DFT results

At the r²SCAN+rVV10 level, melt-quenched amorphous (ZnO)<sub>0.495</sub>(SnO<sub>2</sub>)<sub>0.247</sub>(SiO<sub>2</sub>)<sub>0.183</sub>(Ga<sub>2</sub>O<sub>3</sub>)<sub>0.075</sub> (remark: a learned potential made the glass) shows a mass per unit volume of 5.153 g/cm3, a Young modulus of 102 GPa, a ⟨CN_cation⟩ of 4.58, an average bond length d<sub>avg</sub> of 1.939 Å and a formation energy of -1.96 eV/atom.
According to r²SCAN+rVV10, melt-quenched amorphous (Y<sub>2</sub>O<sub>3</sub>)<sub>0.383</sub>(HfO<sub>2</sub>)<sub>0.438</sub>(Ta<sub>2</sub>O<sub>5</sub>)<sub>0.18</sub> (remark: a learned potential made the glass) has a mass per unit volume of 7.221 g/cm3, a Young modulus of 121 GPa, a ⟨CN_cation⟩ of 6.45, an average bond length d<sub>avg</sub> of 2.193 Å and a formation energy of -3.65 eV/atom.